Simulation summary

* Hf2O3Se [P4/nmm, #129]: r2SCAN+rVV10 magnetization M 0.00 μB per atom
* MnPt6U [P4/mmm, #123]: r2SCAN magnetization M 0.73 μB per atom
* La2O2Te [I4/mmm, #139]: HSEsol magnetization M 0.00 μB per atom
* BaP2Zr [Pmmn, #59]: r2SCAN magnetization M 0.00 μB per atom
* Al2B8C2Ta3Ti5 [P63/mmc, #194]: r2SCAN magnetization M 0.00 μB per atom
* Be4C9Ti9 [R-3m, #166]: r2SCAN magnetization M 0.00 μB per atom
* AsBa2LaO8Zr3 [P4/nmm, #129]: r2SCAN magnetization M 0.00 μB per atom
* B4AsP3 [Pmn21]: r2SCAN magnetization M 0.00 μB per atom